First-principles data

According to DD-RSH-CAM, La substituting for C (La_{C}) in Si2CN4 (Aea2) has a closest lanthanum–nitrogen distance, charge state +3 of 2.31 Å, a La off-site displacement, q = +3 of 2.11 Å, a closest lanthanum–nitrogen distance, charge state +1 of 2.24 Å, a La off-site displacement, q = +1 of 1.95 Å, a closest lanthanum–nitrogen distance, charge state 0 of 2.02 Å and a La off-site displacement, q = 0 of 1.78 Å.